Calculated properties

r2SCAN predicts that As(Sn) in Zr3Sn [#221] (1 in 8) has a density of electronic states g(E) within roughly 0.4 eV on either side of the Fermi level of 1.058 states/eV per atom. HSE06 gives Hf(Ti) in TiTa5Al2C4 [#156] (1 in 4) a density of electronic states g(E) within roughly 0.4 eV on either side of the Fermi level of 0.217 states/eV per atom. PBEsol predicts that iridium [#139] has a density of electronic states g(E) within roughly 0.4 eV on either side of the Fermi level of 0.946 states/eV per atom. PBEsol predicts that Zn3PbSe4 [#221] has a density of electronic states g(E) within roughly 0.4 eV on either side of the Fermi level of 0.174 states/eV per atom and a maximum zone-centre phonon frequency ω_max of the modelled cell of 197.0 cm-1. r2SCAN gives CoSnPb [#127] a density of electronic states g(E) within roughly 0.4 eV on either side of the Fermi level of 0.695 states/eV per atom. HSE06 predicts that Ru(Si) (q = 0) (site 3 of 3) in Ru3PtPd2Si3 [#6] (36-atom cell) has a density of electronic states g(E) within roughly 0.4 eV on either side of the Fermi level of 0.439 states/eV per atom. PBEsol predicts that Va(Pd) (q = 0) (site 1 of 4) in Pt2Pd8Sn [#2] (33-atom cell) has a density of electronic states g(E) within roughly 0.4 eV on either side of the Fermi level of 1.126 states/eV per atom. AM05 predicts that W(Nb) (next to 2 Cu and 12 Nb) in Nb3Cu2 [#139] (1 in 15) has a density of electronic states g(E) within roughly 0.4 eV on either side of the Fermi level of 0.598 states/eV per atom.